Simulation summary

Task: estimate the transition-state theory on rev-vdW-DF2//r2SCAN+rVV10 result for the reaction [C5H7O2]* + Mo(C6H6)2 → [C5H7O2]Mo(C6H6)* + C6H6 at a full inhibitor layer of acetylacetone (enol) (bound by Hacac → C5H7O2* + ½ H2; 3.3 per nm²) on clean (110) facet of Mo (1.54 nm² cell, gas at 10 Pa) (remark: not checked against measurements; a structure isn't fully relaxed; from a constrained structure, not a true saddle; the true top may be higher; with estimated vibrations).
Answer: log10 of the probability of reaction per gas-surface collision at 250 °C -19.3

Task: estimate the CCSD(T)//ωB97X-D3(BJ) result for the process BiF₃(g) + e⁻ → BiF₂(g) + F⁺(g) + 2e⁻ (remark: not checked against measurements).
Answer: thermochemical threshold at 0 K 21.79 eV

Q: What does RPBE give for 2-atom Ta cluster on the Co(0001) surface (lowest flat-lying form)?
A: The shortest Ta-Ta distance in the cluster is 3.04 Å, the d_min to surface Co is 2.26 Å, the net Bader charge of the cluster is 1.22 e, the Hirshfeld-partitioned net spin moment on the supported cluster is 1.0 μB and the adhesion energy relative to the free cluster frozen in its supported geometry (positive = bound) is 9.80 eV.

Q: What does HSE06 + Boltzmann transport with a constant mean free path give for MoSi2-type Ti2Zn (space group I4/mmm) (r2SCAN structure) (remark: the same calculation in r2SCAN missed its lab check)?
A: The 295 K Hall concentration (unsigned, from the mean Hall coefficient) is 10.6 ×10²² cm⁻³ and the μH/λ at 295 K (mean free path λ in nm) is 0.493 cm²/(V s).

Q: What does HSE06 + a hydrogenic model with r2SCAN's band mass give for the point defect Nb_Ga in ZnInGaO₄ (space group R3m) (remark: less sure for a partly filled d or f shell; the host's gap may be too narrow)?
A: The (2+/+) double donor level above the valence band is 2.93 eV, the (2+/+) double donor level below the conduction band is 0.11 eV, the (+/0) donor level above the valence band is 3.01 eV and the (+/0) donor level below the conduction band is 0.03 eV.

Q: What does ωB97M-V//ωB97X-D3(BJ) give for gaseous HfO⁻ (anion of: hafnium monoxide)?
A: The multiplicity of the most stable spin state is 2.

Task: estimate the optB88-vdW//rev-vdW-DF2 result for the C₂H₄* → CH₂CH* + H* step on the Ni-terminated δ-Ni₂Si(100) slab (axes b < a < c) (remark: the same calculation in rev-vdW-DF2 missed its lab check).
Answer: activation energy from the adsorbed reactant 1.02 eV and transition-state energy referenced to the vapour-phase reactant -0.30 eV

Task: estimate the r2SCAN result for vanadium (V, which isn't a vacancy) on Au's site next to a vacancy of Au in Au (space group Fm-3m) (in the lowest form on its migration path) (remark: a doubtful electronic state; the same calculation in PBEsol missed its lab check).
Answer: relaxation volume -9.5 Å3

Task: estimate the HSE06 result for hexagonal Mg2Ni (space group P6222) (r2SCAN structure).
Answer: G/A (ballistic) across (0001) 0.622 ×10¹⁵ S/m², G/A (ballistic) across (101̄0) 0.498 ×10¹⁵ S/m², G/A (ballistic) across (112̄0) 0.498 ×10¹⁵ S/m² and G/A (ballistic) across (101̄1) 0.513 ×10¹⁵ S/m²

Q: What does PBE0-D3(BJ) give for the gas-phase reaction TiH(NMe2)3 → Ti(NMe2)2 + HNMe2?
A: The absolute value of the TS imaginary frequency is 966 1/cm, the d(Ti-H) of the breaking bond in the transition state is 1.871 Å, the d(Ti-N) of the breaking bond in the transition state is 1.987 Å and the transition-state N-H bond length (bond being formed) is 1.241 Å.

Task: estimate the r2SCAN + T-matrix and Boltzmann transport result for the point defect Al_C in 3C-SiC (space group F4̄3m) (charge +1, 2 unpaired electrons, no free-carrier scattering, 1e20 defects/cm³) (remark: this method missed its lab check on dopants that give free carriers; the defect's scattering is probably a little low; leaves out scattering by the defect's spin or reorientation; may not be converged in the phonon mesh; rough, as its electronic state depends on the k-points).
Answer: lattice thermal conductivity at 300 K with a boundary scattering length of 20 nm 25.7 W/m-K, lattice thermal conductivity at 300 K with a boundary scattering length of 100 nm 50.0 W/m-K and lattice thermal conductivity at 300 K with a boundary scattering length of 1000 nm 79.8 W/m-K

Task: estimate the r2SCAN result for a Zn atom (bonded to 4 O; 3.03 Å from the defect) at interstitial H (charge +1; as a hydroxyl; nearest metals Zn at 2.2 Å, Zn at 2.3 Å, In at 2.7 Å, In at 2.8 Å and Zn at 2.9 Å) in a-In-Zn-O (cation ratio In:Zn = 1:3) (remark: not checked against measurements; a learned potential made the glass; without the cell's charged background, about 0.2 eV higher per unit of positive charge; with the core hole its sign may differ).
Answer: initial-state contribution to the Zn 1s binding energy shift from the average over Zn atoms in the defect-free film -0.13 eV and initial-state contribution to the Zn 1s binding energy shift, referenced to the same atom with no defect present 0.07 eV

Q: What does optB88-vdW//rev-vdW-DF2 give for the CH₄ adsorbate on the Al/Sc-terminated Al₃Sc(111) facet (remark: the same calculation in rev-vdW-DF2 missed its lab check)?
A: The binding energy to the surface (negative if bound) is -0.21 eV.

Q: What does HSE06 at r2SCAN's lattice give for the point defect Cᵢ in β-Si₃N₄ (charge +1, C1 symmetry, local vibrational mode: the highest of 2, mainly a stretch of N-C)?
A: The harmonic frequency is 1398 1/cm.

Q: What does ωB97M-V//ωB97X-D3(BJ) give for the gas-phase reaction CH3CH2OH + Si(OH)(OSiH3)3 → H2O + Si(OSiH3)3(OCH2CH3) (second reactant: a molecular model of a lone silanol; surface modeled: silica) (remark: not checked against measurements)?
A: The ΔrH(298 K) is -7.6 kJ/mol, the ΔGr at 1 bar and 100 °C is 6.4 kJ/mol, the ΔGr at 1 bar and 200 °C is 10.7 kJ/mol, the ΔGr at 1 bar and 300 °C is 15.1 kJ/mol and the ΔGr at 1 bar and 400 °C is 19.6 kJ/mol.

Q: What does transition-state theory on r2SCAN+rVV10 give for the reaction O-H* + Mo(PhEt)2 → O-Mo(PhEt)(PhEt·H)* (Mo(PhEt)2 = bis(ethylbenzene)molybdenum) on hydroxylated m-ZrO₂(1̄11) with 4.5 bridging OH/nm² (1.33 nm² cell, gas at 10 Pa) (remark: this method missed its lab check on sticking probabilities; a lower path may exist; with estimated vibrations)?
A: The Arrhenius activation energy for reaction from the adsorbed state (250 °C) is 1.31 eV, the log10(ν / s⁻¹) of the reaction out of the adsorbed state at 250 °C is 13.1, the log k (base 10, k in s⁻¹) for the surface reaction from the adsorbed state at 250 °C is 0.5, the log10 of the backward rate constant (s⁻¹) at 250 °C is 6.1 and the log10 of the site-normalised forward rate (s⁻¹) at 250 °C, reverse step neglected is -3.6.

Q: What does scalar-relativistic ωB97M-V give for the Mg–Cs pair (neutral atoms, isolated) (lowest electronic state found, relative to the separate atoms) (remark: not checked against measurements)?
A: The interaction energy ΔE_int at 3 Å is 0.777 eV, the interaction energy ΔE_int at 3.25 Å is 0.390 eV, the interaction energy ΔE_int at 3.5 Å is 0.165 eV and the interaction energy ΔE_int at 3.75 Å is 0.042 eV.

Task: estimate the r2SCAN result for an In atom (bonded to 6 O at 2.05 to 2.39 Å) in amorphous indium gallium zinc oxide with an atomic ratio of In:Ga:Zn = 3:2:1 (defect-free, quenched sample 1) (remark: such values missed their lab check, which had only other elements; a learned potential made the glass).
Answer: ¹¹⁵In quadrupolar coupling constant C_Q -220 MHz and asymmetry parameter η of the electric field gradient tensor 0.39

Task: estimate the transition-state theory on rev-vdW-DF2//r2SCAN+rVV10 result for the reaction Si-H* + AlCl3 → Si-AlCl2* + HCl (ligand exchange on a hydrogen-ended surface) on H-saturated Si(100)-(2×1) dimer surface, one H per dimer atom (1.18 nm² cell) (remark: not checked against measurements; the products lie above the transition state).
Answer: lg(k/s⁻¹), adsorbed state → TS, at 300 °C 1.2 and lg(k/s⁻¹), adsorbed state → TS, at 400 °C 2.9

Q: What does r2SCAN+rVV10 give for a freestanding (112)-oriented tetragonal Hf₀.₅Zr₀.₅O₂ (P42/nmc) thin film with a thickness of 8 cation layers (indexed on a 3.6 × 3.6 × 5.2 Å cell, Hf and Zr in alternate planes, with 1 × (O added as a peroxide) on each face per 37 Å² cell) (remark: not checked against measurements; the k-mesh can miss a band edge)?
A: The average bulk-based EA of the two surfaces is 2.78 eV.

Task: estimate the PBEsol result for charge-compensated Nd-doped tetragonal Hf₀.₅Zr₀.₅O₂ (P42/nmc) with Nd on 18.8% of cation sites and vacancies on 4.69% of O sites (stress-free, one quasi-random Hf13Zr13Nd6O61 cell) (remark: the same calculation in r2SCAN+rVV10 missed its lab check; the tetragonal cell is distorted, and is tetragonal only on average; the cell is held, and may deform if free; nearer to cubic than to tetragonal).
Answer: mean strain-clamped static permittivity, electronic plus ionic 30.0, smallest eigenvalue of the static εr tensor at zero strain change 27.1, intermediate principal value of the clamped static dielectric tensor 29.0 and largest principal static dielectric constant at fixed strain 33.9

Task: estimate the LAK on r2SCAN geometries result for InGaZnO₄ (R3m) containing 1.4×10²¹ cm⁻³ of Nb_In defects (11.1% of In sites) (crystal with Ga and Zn in separate layers, periodic array of neutral dopants, at the undoped r2SCAN lattice, site symmetry m, no spin-orbit coupling) (remark: not checked against measurements; another form is close in energy, and other methods may prefer it).
Answer: total magnetization per dopant atom 1.01 μB, μ(Nb) 0.79 μB and magnetic moment on the neighbours of Nb 0.00 μB

Q: What does ωB97M-V//ωB97X-D3(BJ) give for gaseous TaCl5(SMe2) (name: pentachloro(dimethyl sulfide)tantalum)?
A: The S 3p character of the vertically ionized orbital is 66 %, the Cl 3p character of the vertically ionized orbital is 21 %, the H 1s character of the vertically ionized orbital is 8 % and the root-mean-square (RMS) radius of the orbital from which the electron is removed in vertical ionization is 2.1 Å.

Q: What does HSE06-D3(BJ)//r2SCAN+rVV10 give for the etch reaction ZnCl2(s) + TMEDA(g) → ZnCl2(TMEDA)(g) (TMEDA = tetramethylethylenediamine) of ZnCl₂ (bulk) (space group Pna21) (remark: only r2SCAN+rVV10 has a lab check's verdict)?
A: The overall reaction energy per atom removed is -0.23 eV.

Q: What does LAK on r2SCAN geometries give for an O atom (bonded to 3 Ga; 3.55 Å from the defect) at interstitial H (charge -1; as a hydroxyl; nearest metals In at 2.6 Å, In at 2.7 Å, Ga at 2.8 Å, In at 2.8 Å and In at 3.0 Å) in amorphous In-Ga oxide (In:Ga = 1:1) (remark: such values missed their lab check; a learned potential made the glass; the structure isn't a minimum in HSE06; metals trap two of the electrons, and in HSE06 such forms are almost never as stable as charge +1; includes a lasting rearrangement of the glass)?
A: The oxygen-17 quadrupolar coupling C_Q is 5.96 MHz.

Task: estimate the detailed balance with unit sticking on rev-vdW-DF2 result for Al(Me-amd)Cl₂ surface species on Al/Ni-terminated NiAl(110) (Me-amd: N,N'-dimethylacetamidinate) (remark: this method missed its lab check on binding energies).
Answer: lg(k_des/s⁻¹) at T = 200 °C 3.9, lg(k_des/s⁻¹) at T = 300 °C 6.6 and lg(k_des/s⁻¹) at T = 400 °C 8.4

Task: estimate the ωB97X-D3(BJ) result for the TS of HfCl₄(g) + Si(OH)(OSiH₃)₃(g) → Hf(OSi(OSiH₃)₃)Cl₃(g) + HCl(g) (singlet path; second reactant: a molecular model of a lone silanol; surface modeled: silica) (remark: another of the model's groups binds in the highest saddle, which may lie too low).
Answer: length of the forming H–Cl bond 1.41 Å and BO_Mayer(H–Cl) of the forming bond 0.69

Q: What does rev-vdW-DF2 give for an adlayer of CH on Ni/Si-terminated NiSi(111) (1.16 nm² cell) (remark: not checked against measurements)?
A: The adlayer formation energy per adsorbate at 0.9/nm², with gaseous CH₄ and H₂ as reference states is 0.94 eV, the adlayer formation energy per adsorbate at 3.5/nm², with gaseous CH₄ and H₂ as reference states is 1.07 eV and the adlayer formation energy per adsorbate at 5.2/nm², with gaseous CH₄ and H₂ as reference states is 1.07 eV.

Q: What does r2SCAN give for Zn at the Σ7 (21-30)[0001] symmetric tilt grain boundary in hcp Ru (substituting for Ru, 3.28 solute atoms per nm²)?
A: The minimum Zn–Ru separation is 2.69 Å, the Bader charge on the zinc solute is 0.39 e and the change in grain boundary normal expansion with respect to the clean boundary is 0.06 Å.

Q: What does RPBE on r2SCAN+rVV10 geometries give for pristine RuO₂(110)?
A: The workfunction is 5.37 eV.

Q: What does scalar-relativistic ωB97M-V give for the H–Kr pair (neutral atoms, isolated) (lowest electronic state found, relative to the separate atoms) (remark: not checked against measurements)?
A: The interaction energy ΔE_int at 0.6 Å is 58.12 eV, the interaction energy ΔE_int at 0.7 Å is 35.56 eV, the interaction energy ΔE_int at 0.8 Å is 22.23 eV, the interaction energy ΔE_int at 0.9 Å is 14.38 eV, the interaction energy ΔE_int at 1 Å is 9.721 eV and the interaction energy ΔE_int at 1.1 Å is 6.830 eV.

Task: estimate the r2SCAN result for the C40 TaSi2(0001) / 4 atomic planes of hcp Ru(0001) / C40 TaSi2(0001) junction (listed from the bottom up, matched at 1:3:1 surface cells, strained by up to 1.3%, close-packed rows parallel) (remark: an idealized interface; a lower structure may exist).
Answer: interlayer spacing (between the Ru and the upper TaSi2) 2.11 Å, shortest Ru–Si bond length across the Ru/top TaSi₂ interface 2.35 Å and shortest Ru–Ta bond length across the Ru/top TaSi₂ interface 2.67 Å